{"formula": "tetragonal NbCo₄Al₃", "sg": "#139", "xc": "r²SCAN+rVV10", "density of states within about 0.2 eV of the Fermi level [states/eV per atom]": 0.281, "spin polarisation near the Fermi level [%]": 48.70, "largest spin moment on one atom [μB]": 0.755}
{"formula": "RuFe2Al3", "sg": "P4/mmm", "xc": "r2SCAN", "remark": "doubtful: it relaxed to a cell whose proportions differ from the given one's by over 8%", "density of states within about 0.2 eV of the Fermi level [states/eV per atom]": 0.637, "spin polarisation near the Fermi level [%]": -56.17, "largest spin moment on one atom [μB]": 2.141}
{"formula": "hcp Cu", "sg": "P63/mmc", "case": "+4.5% biaxial strain in the (0001) plane, other dimensions held", "xc": "WC", "density of states within about 0.2 eV of the Fermi level [states/eV per atom]": 0.339, "mean Fermi velocity [10⁵ m/s]": 9.383}
{"formula": "tetragonal Sc₃Ir₂Zn", "sg": "#123", "xc": "r2SCAN", "density of states within about 0.2 eV of the Fermi level [states/eV per atom]": 0.308, "shear modulus (Hill average) [GPa]": 72.52, "Young's modulus (Hill average) [GPa]": 183.7, "elastic constant C11 [GPa]": 231.7, "elastic constant C12 [GPa]": 83.48, "elastic constant C13 [GPa]": 92.91}
{"formula": "cubic PdAl₂", "sg": "#225", "case": "external pressure of 4 GPa", "xc": "HSE06", "density of states within about 0.2 eV of the Fermi level [states/eV per atom]": 0.322, "mean Fermi velocity [10⁵ m/s]": 12.56}
{"formula": "SrMgAg5", "sg": "I-4m2", "case": "-0.5% biaxial strain in the (001) plane", "xc": "r2SCAN", "density of states within about 0.2 eV of the Fermi level [states/eV per atom]": 0.370, "energy relative to the unstrained cell [meV/atom]": 0.416, "mean in-plane stress, positive in tension [GPa]": -0.636}
{"formula": "rhombohedral MoAgCl₆", "sg": "#148", "case": "+2% strain applied along the [11̄00] axis", "xc": "AM05", "density of states within about 0.2 eV of the Fermi level [states/eV per atom]": 0.616, "spin polarisation near the Fermi level [%]": 95.71, "largest spin moment on one atom [μB]": 0.847}
{"formula": "tetragonal Ru₄CoAu₄", "sg": "#139", "xc": "optB88-vdW", "density of states within about 0.2 eV of the Fermi level [states/eV per atom]": 1.254, "spin polarisation near the Fermi level [%]": -27.07, "largest spin moment on one atom [μB]": 1.829}